DFT results

According to ωB97M-V/C-PCM//B3LYP-D4, the aqueous oxidation of the Si-Si bond of SiH2(NH2)-SiH3 (a cluster model of silicon-rich nitride) by peracetic acid (with 3 extra water molecules treated explicitly, 1 mol L⁻¹ etchant, oxidation via a multistep mechanism) (remark: this method missed its lab check; no saddle was found, so a constrained structure stands in for it) has a relative Gibbs energy of TS1 (Si-O formation, 25 °C, separated reactants taken as zero) of 27.1 kJ mol⁻¹.

According to ωB97M-V/C-PCM//B3LYP-D4, the aqueous cleavage of the Ge-O bond of Ge(SiH3)3-OH (a cluster model of SiGe) by F⁻ (3 further explicit waters, etchant at 1 mol/L, associative path) (remark: this method missed its lab check; no saddle was found, so a constrained structure stands in for it) has a relative Gibbs energy of TS1 (Ge-F formation, 25 °C, separated reactants taken as zero) of 57.6 kJ mol⁻¹.

At the ωB97M-V/C-PCM//B3LYP-D4 level, the aqueous cleavage of the Si-Ge bond of SiH2(GeH3)-GeH3 (a cluster model of SiGe) by HF with H3O⁺ (3 further explicit waters, etchant at 1 mol/L, its parts already together, associative path) (remark: this method missed its lab check; no saddle was found, so a constrained structure stands in for it) shows a G(TS1) − G(separated reactants) for Si–F bond formation with H transfer at 25 °C of 144.9 kJ mol⁻¹.

According to LC-ωPBE-D3(BJ)/SMD//B3LYP-D4, the aqueous cleavage of the Ge-Si bond of Ge(OH)F2-SiH3 (a cluster model of SiGe) by F⁻ (3 further explicit waters, etchant at 1 mol/L, associative path) (remark: this method missed its lab check; no saddle was found, so a constrained structure stands in for it) has a relative Gibbs energy of TS1 (Ge-F formation, 25 °C, separated reactants taken as zero) of 27.0 kJ mol⁻¹.